When H2S adsorbed on α-quartz SiO2(0001) with 9.7 geminal silanols per nm² (coverage 0.70 per nm², intact) is calculated with ωB97M-V//r2SCAN+rVV10 (remark: the same calculation in r2SCAN+rVV10 missed its lab check), the adsorption energy E_ads (negative = exothermic) is -0.26 eV.